Simulation summary

At the HSE06 level, NaKSeS (No. 156) shows a calculated minimum direct energy gap of 2.418 eV.
At the HSE06 level, BaNiO3 (barium nickelate) (No. 186) (+1% biaxial strain parallel to (0001)) shows a calculated minimum direct energy gap of 3.196 eV.
According to BLYP, AlBN2 (No. 156) (sheared by +6.75% between the [11-20] and [1-100] axes) has a calculated minimum direct energy gap of 4.360 eV.
At the r2SCAN level, LaCuSnS3 (No. 11) (remark: doubtful: it relaxed to a cell whose proportions differ from the given one's by over 8%) shows a calculated minimum direct energy gap of 1.942 eV.